Simulation summary

r2SCAN+rVV10 predicts that Nb0.62Ti0.23Zr0.15O2.31 glass (remark: a learned potential made the glass) has a mass density (ρ) of 4.460 g/cm3, an elastic modulus (E) of 86.108 GPa, an average cation coordination of 5.740, a mean nearest-neighbour bond distance of 1.987 Å and a formation energy per atom of -3.046 eV/atom. r2SCAN+rVV10 gives In0.88Si0.06Sn0.06O1.56 glass (remark: a learned potential made the glass) a mass density (ρ) of 6.59 g/cm3. r2SCAN+rVV10 gives Sn0.54Al0.27Ga0.1In0.09O1.77 glass (remark: a learned potential made the glass) a mass density (ρ) of 5.847 g/cm3, an elastic modulus (E) of 136.254 GPa, an average cation coordination of 5.451, a mean nearest-neighbour bond distance of 2.005 Å and a formation energy per atom of -2.134 eV/atom. r2SCAN+rVV10 gives amorphous Al54Hf32Zr14 oxide (remark: a learned potential made the glass) a mass density (ρ) of 5.87 g/cm3.